DFT results

isolated neutral Sr–Xe diatomic system, lowest state found, impact parameter b = 0, vs. E$_{cm}$ by scalar-relativistic Hartree-Fock (remark: not checked against measurements) → closest-approach distance at 1 eV 3.011 Å, closest-approach distance at 3 eV 2.532 Å, closest-approach distance at 10 eV 2.094 Å, closest-approach distance at 30 eV 1.714 Å, closest-approach distance at 100 eV 1.307 Å, closest-approach distance at 300 eV 0.981 Å
isolated neutral Mg–La diatomic system, lowest state found, impact parameter b = 0, vs. E$_{cm}$ by scalar-relativistic LDA (remark: not checked against measurements) → closest-approach distance at 1000 eV 0.537 Å, closest-approach distance at 3000 eV 0.3617 Å
isolated neutral Cr–Ge diatomic system, lowest state found, impact parameter b = 0, vs. E$_{cm}$ by scalar-relativistic r2SCAN (remark: not checked against measurements) → closest-approach distance at 1 eV 1.799 Å, closest-approach distance at 3 eV 1.682 Å, closest-approach distance at 10 eV 1.483 Å, closest-approach distance at 30 eV 1.259 Å, closest-approach distance at 100 eV 1.001 Å, closest-approach distance at 300 eV 0.763 Å
isolated neutral Mn–I diatomic system, lowest state found, impact parameter b = 0, vs. E$_{cm}$ by scalar-relativistic Hartree-Fock (remark: not checked against measurements) → closest-approach distance at 1000 eV 0.621 Å, closest-approach distance at 3000 eV 0.443 Å
isolated neutral B–Pd diatomic system, lowest state found, impact parameter b = 0, vs. E$_{cm}$ by scalar-relativistic MP2 (remark: not checked against measurements) → closest-approach distance at 1 eV 1.313 Å, closest-approach distance at 3 eV 1.262 Å, closest-approach distance at 10 eV 1.148 Å, closest-approach distance at 30 eV 0.988 Å, closest-approach distance at 300 eV 0.588 Å, closest-approach distance at 1000 eV 0.3848 Å
isolated neutral Hf–Pb diatomic system, lowest state found, impact parameter b = 0, vs. E$_{cm}$ by scalar-relativistic r2SCAN (remark: not checked against measurements; lacks spin-orbit coupling, which matters here) → closest-approach distance at 1 eV 2.125 Å, closest-approach distance at 3 eV 2.023 Å, closest-approach distance at 10 eV 1.824 Å, closest-approach distance at 30 eV 1.580 Å, closest-approach distance at 100 eV 1.285 Å
isolated neutral B–Sn diatomic system, lowest state found, impact parameter b = 0, vs. E$_{cm}$ by scalar-relativistic Hartree-Fock (remark: not checked against measurements) → closest-approach distance at 1000 eV 0.3996 Å, closest-approach distance at 3000 eV 0.2529 Å
isolated neutral Ar–In diatomic system, lowest state found, impact parameter b = 0, vs. E$_{cm}$ by scalar-relativistic MP2 (remark: not checked against measurements) → closest-approach distance at 1000 eV 0.588 Å, closest-approach distance at 3000 eV 0.3973 Å
isolated neutral S–Os diatomic system, lowest state found, impact parameter b = 0, vs. E$_{cm}$ by scalar-relativistic CCSD(T) (remark: not checked against measurements; lacks spin-orbit coupling, which matters here) → closest-approach distance at 1 eV 1.623 Å, closest-approach distance at 3 eV 1.567 Å, closest-approach distance at 10 eV 1.450 Å, closest-approach distance at 30 eV 1.279 Å, closest-approach distance at 100 eV 1.046 Å
isolated neutral In–La diatomic system, lowest state found, impact parameter b = 0, vs. E$_{cm}$ by scalar-relativistic ωB97M-V (remark: not checked against measurements) → closest-approach distance at 1 eV 2.309 Å, closest-approach distance at 3 eV 2.139 Å, closest-approach distance at 10 eV 1.881 Å, closest-approach distance at 30 eV 1.599 Å, closest-approach distance at 100 eV 1.267 Å, closest-approach distance at 300 eV 0.998 Å
isolated neutral As–Sb diatomic system, lowest state found, impact parameter b = 0, vs. E$_{cm}$ by scalar-relativistic LDA (remark: not checked against measurements) → closest-approach distance at 1 eV 1.783 Å, closest-approach distance at 3 eV 1.726 Å, closest-approach distance at 10 eV 1.596 Å, closest-approach distance at 30 eV 1.400 Å, closest-approach distance at 100 eV 1.134 Å, closest-approach distance at 300 eV 0.901 Å
isolated neutral Be–V diatomic system, lowest state found, impact parameter b = 0, vs. E$_{cm}$ by scalar-relativistic PBE0 (remark: not checked against measurements) → closest-approach distance at 1 eV 1.700 Å, closest-approach distance at 3 eV 1.491 Å, closest-approach distance at 10 eV 1.150 Å, closest-approach distance at 30 eV 0.902 Å, closest-approach distance at 100 eV 0.672 Å, closest-approach distance at 300 eV 0.4606 Å
isolated neutral Ga–Ba diatomic system, lowest state found, impact parameter b = 0, vs. E$_{cm}$ by scalar-relativistic r2SCAN (remark: not checked against measurements) → closest-approach distance at 1 eV 2.231 Å, closest-approach distance at 3 eV 2.047 Å, closest-approach distance at 10 eV 1.763 Å, closest-approach distance at 30 eV 1.475 Å, closest-approach distance at 100 eV 1.156 Å, closest-approach distance at 300 eV 0.899 Å
isolated neutral F–Se diatomic system, lowest state found, impact parameter b = 0, vs. E$_{cm}$ by scalar-relativistic ωB97M-V (remark: not checked against measurements) → closest-approach distance at 1000 eV 0.4246 Å, closest-approach distance at 3000 eV 0.2773 Å
isolated neutral In–Os diatomic system, lowest state found, impact parameter b = 0, vs. E$_{cm}$ by scalar-relativistic PBE0 (remark: not checked against measurements; lacks spin-orbit coupling, which matters here) → closest-approach distance at 1 eV 2.040 Å, closest-approach distance at 3 eV 1.941 Å, closest-approach distance at 10 eV 1.755 Å, closest-approach distance at 30 eV 1.522 Å, closest-approach distance at 100 eV 1.239 Å
isolated neutral H–F diatomic system, lowest state found, impact parameter b = 0, vs. E$_{cm}$ by scalar-relativistic CCSD(T) (remark: not checked against measurements) → closest-approach distance at 1 eV 0.608 Å, closest-approach distance at 3 eV 0.582 Å, closest-approach distance at 10 eV 0.519 Å, closest-approach distance at 30 eV 0.4233 Å, closest-approach distance at 100 eV 0.2944 Å, closest-approach distance at 300 eV 0.1784 Å
isolated neutral Mn–Kr diatomic system, lowest state found, impact parameter b = 0, vs. E$_{cm}$ by scalar-relativistic LDA (remark: not checked against measurements) → closest-approach distance at 1 eV 2.163 Å, closest-approach distance at 3 eV 1.888 Å, closest-approach distance at 10 eV 1.584 Å, closest-approach distance at 30 eV 1.314 Å, closest-approach distance at 100 eV 1.031 Å, closest-approach distance at 300 eV 0.801 Å
isolated neutral Y–Ag diatomic system, lowest state found, impact parameter b = 0, vs. E$_{cm}$ by scalar-relativistic CCSD(T) (remark: not checked against measurements) → closest-approach distance at 3000 eV 0.4812 Å
isolated neutral Si–Sb diatomic system, lowest state found, impact parameter b = 0, vs. E$_{cm}$ by scalar-relativistic ωB97M-V (remark: not checked against measurements; the basis may hold a barely bound electron too tightly) → closest-approach distance at 3000 eV 0.3734 Å
isolated neutral Ag–Ir diatomic system, lowest state found, impact parameter b = 0, vs. E$_{cm}$ by scalar-relativistic Hartree-Fock (remark: not checked against measurements) → closest-approach distance at 300 eV 0.977 Å, closest-approach distance at 1000 eV 0.741 Å, closest-approach distance at 3000 eV 0.545 Å
isolated neutral F–Lu diatomic system, lowest state found, impact parameter b = 0, vs. E$_{cm}$ by scalar-relativistic PBE0 (remark: not checked against measurements) → closest-approach distance at 1000 eV 0.488 Å, closest-approach distance at 3000 eV 0.334 Å
isolated neutral C–Co diatomic system, lowest state found, impact parameter b = 0, vs. E$_{cm}$ by scalar-relativistic ωB97M-V (remark: not checked against measurements) → closest-approach distance at 1 eV 1.195 Å, closest-approach distance at 3 eV 1.141 Å, closest-approach distance at 10 eV 1.025 Å, closest-approach distance at 30 eV 0.872 Å, closest-approach distance at 100 eV 0.687 Å, closest-approach distance at 300 eV 0.521 Å
an isolated pair of neutral Li and Ca atoms, lowest electronic state found, head-on collision, by centre-of-mass energy by scalar-relativistic Hartree-Fock (remark: not checked against measurements) → closest-approach distance at 1000 eV 0.2487 Å, closest-approach distance at 3000 eV 0.132 Å
isolated neutral Li–Sc diatomic system, lowest state found, impact parameter b = 0, vs. E$_{cm}$ by scalar-relativistic MP2 (remark: not checked against measurements) → closest-approach distance at 1 eV 2.032 Å, closest-approach distance at 3 eV 1.583 Å, closest-approach distance at 10 eV 1.194 Å, closest-approach distance at 30 eV 0.925 Å, closest-approach distance at 100 eV 0.635 Å, closest-approach distance at 300 eV 0.4192 Å
an isolated pair of neutral P and Fe atoms, lowest electronic state found, head-on collision, by centre-of-mass energy by scalar-relativistic r2SCAN (remark: not checked against measurements) → closest-approach distance at 1000 eV 0.4597 Å, closest-approach distance at 3000 eV 0.3046 Å
isolated neutral Sc–Nb diatomic system, lowest state found, impact parameter b = 0, vs. E$_{cm}$ by scalar-relativistic PBE0 (remark: not checked against measurements) → closest-approach distance at 1 eV 1.726 Å, closest-approach distance at 3 eV 1.635 Å, closest-approach distance at 10 eV 1.478 Å, closest-approach distance at 30 eV 1.285 Å, closest-approach distance at 100 eV 1.033 Å, closest-approach distance at 300 eV 0.806 Å
isolated neutral Ti–Ag diatomic system, lowest state found, impact parameter b = 0, vs. E$_{cm}$ by scalar-relativistic MP2 (remark: not checked against measurements) → closest-approach distance at 1 eV 1.966 Å, closest-approach distance at 3 eV 1.818 Å, closest-approach distance at 10 eV 1.563 Å, closest-approach distance at 30 eV 1.319 Å, closest-approach distance at 100 eV 1.048 Å, closest-approach distance at 300 eV 0.816 Å
isolated neutral B–K diatomic system, lowest state found, impact parameter b = 0, vs. E$_{cm}$ by scalar-relativistic PBE0 (remark: not checked against measurements) → closest-approach distance at 1000 eV 0.2992 Å, closest-approach distance at 3000 eV 0.1717 Å
isolated neutral Li–Zr diatomic system, lowest state found, impact parameter b = 0, vs. E$_{cm}$ by scalar-relativistic MP2 (remark: not checked against measurements) → closest-approach distance at 1 eV 1.930 Å, closest-approach distance at 3 eV 1.596 Å, closest-approach distance at 10 eV 1.267 Å, closest-approach distance at 30 eV 1.002 Å, closest-approach distance at 100 eV 0.719 Å, closest-approach distance at 300 eV 0.500 Å
isolated neutral Co–Bi diatomic system, lowest state found, impact parameter b = 0, vs. E$_{cm}$ by scalar-relativistic ωB97M-V (remark: not checked against measurements) → closest-approach distance at 1000 eV 0.667 Å, closest-approach distance at 3000 eV 0.4888 Å
isolated neutral Cr–Rb diatomic system, lowest state found, impact parameter b = 0, vs. E$_{cm}$ by scalar-relativistic PBE0 (remark: not checked against measurements) → closest-approach distance at 1000 eV 0.570 Å, closest-approach distance at 3000 eV 0.3929 Å
an isolated pair of neutral O and Cr atoms, lowest electronic state found, head-on collision, by centre-of-mass energy by scalar-relativistic r2SCAN (remark: not checked against measurements) → closest-approach distance at 1000 eV 0.3687 Å, closest-approach distance at 3000 eV 0.2284 Å